First-principles data

rev-vdW-DF2 on r2SCAN+rVV10 geometries predicts that one Ta atom on a free-standing 1H-WSe2 sheet with an O impurity on one Se site of the upper surface (remark: the same calculation in r2SCAN+rVV10 missed its lab check; the highest hop lies on one face, not in the crossing) has an energy relative to the free atom (at the transition state for passing through) of -1.19 eV and an energy relative to an adatom on the pristine sheet (at the transition state for passing through) of 0.63 eV.
rev-vdW-DF2 on r2SCAN+rVV10 geometries gives one Ir atom on free-standing graphene with a single C vacancy, at 2% biaxial tension (remark: the same calculation in r2SCAN+rVV10 missed its lab check; the saddle is unconfirmed) an energy relative to the free atom (at the transition state for passing through) of -7.47 eV and an energy relative to an adatom on the pristine sheet (at the transition state for passing through) of -5.82 eV.
rev-vdW-DF2 on r2SCAN+rVV10 geometries predicts that Ru adatom on free-standing single-layer hexagonal BN with a four-atom vacancy (one N plus its three nearest neighbours) and 6 O-substituted rim atoms (remark: the same calculation in r2SCAN+rVV10 missed its lab check; the top is a crossing of two electronic states) has an energy relative to the free atom (at the transition state for passing through) of -0.02 eV and an energy relative to an adatom on the pristine sheet (at the transition state for passing through) of 1.14 eV.
rev-vdW-DF2 on r2SCAN+rVV10 geometries predicts that single Nb adatom on a free-standing pristine 1H-MoS2 monolayer (remark: the same calculation in r2SCAN+rVV10 missed its lab check) has an energy relative to the free atom (at the transition state for passing through) of -1.03 eV.
r2SCAN+rVV10 gives one W atom on free-standing monolayer 1H-WS2 with a vacancy of one W and three of its S neighbours (cut from the upper face) (remark: this method missed its lab check; the top is a crossing of two electronic states) an energy relative to the free atom (at the transition state for passing through) of -8.39 eV, an energy relative to bulk W (at the transition state for passing through) of -0.03 eV and an energy relative to an adatom on the pristine sheet (at the transition state for passing through) of -6.97 eV.
r2SCAN+rVV10 predicts that one Ir atom on free-standing monolayer 1H-WSe2 with O in place of one Se of the upper face (remark: this method missed its lab check; the saddle is unconfirmed) has an energy relative to the free atom (at the transition state for passing through) of -0.99 eV, an energy relative to bulk Ir (at the transition state for passing through) of 6.59 eV and an energy relative to an adatom on the pristine sheet (at the transition state for passing through) of 1.56 eV.
HSE06+rVV10 on r2SCAN+rVV10 geometries predicts that one platinum atom on an unsupported 1H-WSe2 monolayer with two neighbouring selenium vacancies on the upper side (remark: the same calculation in r2SCAN+rVV10 missed its lab check; the path crosses beside the opening) has an energy relative to the free atom (at the transition state for passing through) of -1.37 eV and an energy relative to an adatom on the pristine sheet (at the transition state for passing through) of 1.21 eV.
rev-vdW-DF2 on r2SCAN+rVV10 geometries gives atomic nitrogen (one atom) on a freestanding monolayer h-BN nanosheet with a single B-site vacancy (remark: r2SCAN+rVV10 missed the one such barrier measured; changing places with one of the sheet's atoms may be far easier; partly strain, at r2SCAN+rVV10's lattice constant) an energy relative to the free atom (at the transition state for passing through) of -8.22 eV, an energy relative to ½ N2 (at the transition state for passing through) of -3.11 eV and an energy relative to an adatom on the pristine sheet (at the transition state for passing through) of -7.71 eV.
HSE06+rVV10 on r2SCAN+rVV10 geometries gives Ru adatom on free-standing 1H-MoSe2 monolayer with a MoSe_6 vacancy, one Mo removed with all six nearest Se (remark: the same calculation in r2SCAN+rVV10 missed its lab check; includes a lasting relaxation of the sheet; the empty opening is metastable) an energy relative to the free atom (at the transition state for passing through) of -5.45 eV and an energy relative to an adatom on the pristine sheet (at the transition state for passing through) of -3.27 eV.
rev-vdW-DF2 on r2SCAN+rVV10 geometries predicts that one Ca atom on an ideal, vacancy-free InSe ML membrane (freestanding) (remark: the same calculation in r2SCAN+rVV10 missed its lab check; may not be converged) has an energy relative to the free atom (at the transition state for passing through) of -0.86 eV.
rev-vdW-DF2 on r2SCAN+rVV10 geometries gives one W atom on substrate-free graphene with a complex of one C vacancy and 3 N substitutionals on its rim sites (remark: the same calculation in r2SCAN+rVV10 missed its lab check) an energy relative to the free atom (at the transition state for passing through) of -3.45 eV and an energy relative to an adatom on the pristine sheet (at the transition state for passing through) of -2.78 eV.
HSE06+rVV10 on r2SCAN+rVV10 geometries gives Sr/1T-SnS2 monolayer with one upper-face S monovacancy (one Sr atom, no substrate) (remark: the same calculation in r2SCAN+rVV10 missed its lab check; the highest hop lies on one face, not in the crossing) an energy relative to the free atom (at the transition state for passing through) of -3.05 eV and an energy relative to an adatom on the pristine sheet (at the transition state for passing through) of 0.71 eV.
r2SCAN+rVV10 gives a single Se atom on a freestanding 1H-WS2 monolayer with one S vacancy in the top surface (remark: r2SCAN+rVV10 missed the one such barrier measured; bonds of the sheet break open; the guest pulls one of the sheet's atoms from its place) an energy relative to the free atom (at the transition state for passing through) of 3.03 eV.
r2SCAN+rVV10 gives W single atom + 2 V_Se2 (adjacent columns) in free-standing 1H-MoSe2 monolayer (remark: this method missed its lab check) an energy relative to the free atom (at the transition state for passing through) of -5.60 eV, an energy relative to bulk W (at the transition state for passing through) of 2.75 eV and an energy relative to an adatom on the pristine sheet (at the transition state for passing through) of -4.02 eV.
r2SCAN+rVV10 gives one Sb atom on free-standing pristine monolayer 1T-PtSe2 (remark: this method missed its lab check; may not be converged) an energy relative to the free atom (at the transition state for passing through) of 1.17 eV and an energy relative to bulk Sb (at the transition state for passing through) of 3.96 eV.
r2SCAN+rVV10 gives atomic carbon (one atom) on a freestanding monolayer h-BN nanosheet with a single B-site vacancy (remark: r2SCAN+rVV10 missed the one such barrier measured) an energy relative to the free atom (at the transition state for passing through) of -13.22 eV.
HSE06+rVV10 on r2SCAN+rVV10 geometries gives one Ni adatom on free-standing monolayer 1T-PtSe2 with one Pt vacancy (remark: the same calculation in r2SCAN+rVV10 missed its lab check) an energy relative to the free atom (at the transition state for passing through) of -2.77 eV.
r2SCAN+rVV10 predicts that one Au atom on free-standing pristine monolayer GaSe (remark: this method missed its lab check; may not be converged) has an energy relative to the free atom (at the transition state for passing through) of -0.06 eV and an energy relative to bulk Au (at the transition state for passing through) of 3.76 eV.
RPBE on r2SCAN+rVV10 geometries gives one Ti atom on free-standing monolayer 1H-MoS2 with a vacancy of one Mo and all its six S neighbours (remark: the same calculation in r2SCAN+rVV10 missed its lab check; the top is a crossing of two electronic states; the empty opening is metastable) an energy relative to the free atom (at the transition state for passing through) of -6.60 eV and an energy relative to an adatom on the pristine sheet (at the transition state for passing through) of -4.51 eV.
RPBE on rev-vdW-DF2 geometries predicts that single Na atom on freestanding 1H-NbS2 monolayer with one S vacancy in the top S layer (remark: the same calculation in r2SCAN+rVV10 missed its lab check) has an energy relative to the free atom (at the transition state for passing through) of 1.75 eV and an energy relative to an adatom on the pristine sheet (at the transition state for passing through) of 4.61 eV.
r2SCAN+rVV10 gives one Ir atom on free-standing pristine monolayer GaSe (remark: this method missed its lab check; may not be converged) an energy relative to the free atom (at the transition state for passing through) of -1.60 eV and an energy relative to bulk Ir (at the transition state for passing through) of 5.99 eV.
HSE06+rVV10 on r2SCAN+rVV10 geometries gives one W atom on free-standing pristine monolayer 1T-TiS2 (remark: the same calculation in r2SCAN+rVV10 missed its lab check) an energy relative to the free atom (at the transition state for passing through) of -4.56 eV.
RPBE on r2SCAN+rVV10 geometries predicts that one Hf atom on free-standing monolayer 1T-PtS2 with two S vacancies, one in each face and as close as they can be (remark: the same calculation in r2SCAN+rVV10 missed its lab check; may not be converged; the empty opening is metastable) has an energy relative to the free atom (at the transition state for passing through) of -6.61 eV and an energy relative to an adatom on the pristine sheet (at the transition state for passing through) of -1.92 eV.
HSE06+rVV10 on r2SCAN+rVV10 geometries predicts that one Co adatom on free-standing monolayer 1T-PtSe2 with one Pt vacancy (remark: the same calculation in r2SCAN+rVV10 missed its lab check; may not be converged) has an energy relative to the free atom (at the transition state for passing through) of -1.72 eV and an energy relative to an adatom on the pristine sheet (at the transition state for passing through) of -0.06 eV.